r²SCAN on HSE06 geometries run on 4H-CSi, C(Si)-Mg(Si) associate, 4H polytype, charge -1, spin 1/2, on the quasi-cubic site of Si and the quasi-cubic site of Si, about C1 symmetry, nucleus: C with 1 C at 1.57 Å, 2 Si at 1.92 to 1.93 Å and 1 Mg at 2.26 Å, with the most spin (remark: in a test radical the isotropic part was over 25% off the all-electron value) finished: ¹³C Fermi contact term a = 117 MHz, ¹³C anisotropic hyperfine parameter b (A∥ = a + 2b) = 58.7 MHz
r²SCAN on HSE06 geometries run on C (Fd-3m), Al on C's site next to B on C's site, charge +1, spin 1/2, about Cs symmetry, nucleus: C with 4 C at 1.53 to 1.55 Å, 2.37 Å from the atom with the most spin (remark: probably depends on the cell's size; in a test radical the isotropic part was over 25% off the all-electron value) finished: ¹³C Fermi contact term a = 10.6 MHz, ¹³C anisotropic hyperfine parameter b (A∥ = a + 2b) = 4.06 MHz